Task: estimate the r2SCAN meta-GGA result for AuBiS2 (R-3m) (biaxially strained by -1.5% in the (0001) plane).
Answer: lowest optical phonon at the zone centre (negative if imaginary) 40.79 cm⁻¹, mean electronic relative permittivity 8.853 and long-wavelength refractive index (mean over directions) 2.975

Q: What does r2SCAN meta-GGA give for Hg3S2Se (P31m)?
A: The lowest optical phonon at the zone centre (negative if imaginary) is 20.26 cm⁻¹.